transition-state theory on r2SCAN+rVV10 run on pristine TiN(100), reaction [C2H5O]* + Ru(dmbd)(CO)3 → [C2H5O]Ru(dmbd)(CO)2* + CO (Ru(dmbd)(CO)3 = tricarbonyl(2,3-dimethylbutadiene)ruthenium) at a full inhibitor layer of ethanol (bound by EtOH → C2H5O* + ½ H2; 6.7 per nm²), less one molecule per cell,, 1.78 nm² cell, gas at 10 Pa (remark: not checked against measurements; a higher saddle may lie on the way; an unconfirmed saddle; its electronic state is in doubt; with estimated vibrations) finished: log10 of the prefactor of the reaction from the adsorbed state in s⁻¹ at 250 °C = 11.1, log k (base 10, k in s⁻¹) for the surface reaction from the adsorbed state at 250 °C = -13.5
r2SCAN+rVV10 run on hexafluoroacetylacetone (enol) adsorbed on bare Ni(111), coverage 1.20 per nm², intact finished: adsorption-induced deformation energy of the surface = 0.22 eV, E_def(adsorbate) = 2.32 eV, interaction energy of the strained adsorbate and surface in the distortion/interaction analysis = -4.57 eV, non-local van der Waals contribution to the adsorption energy = -0.87 eV
RPBE//r2SCAN+rVV10 run on Si(110) surface with each topmost Si atom bonded to one H atom, etch step (*Si)SiF3 + H2O(g) → *SiH + SiF3(OH)(g) (H2O breaking the last Si-Si back bond; once the site has reacted with 2 HF), 1.25 nm² cell (remark: not checked against measurements) finished: E_ads = E(surface + reactant) − E(surface) − E(reactant) = 0.01 eV
optB86b-vdW on r2SCAN geometries run on zirconium nitride (ZrN) (space group Fm-3m), vacancy-mediated migration of Li, on Zr's site, paired with a vacancy of Zr, rich limits set by the pure elements or spontaneous vacancies, ignoring other compounds (remark: the same calculation in r2SCAN missed its lab check; diffusion in real samples may be far faster) finished: E_a for diffusion, equilibrium c_v, Zr-rich = 6.24 eV, E_a for diffusion, equilibrium c_v, N-rich = 3.42 eV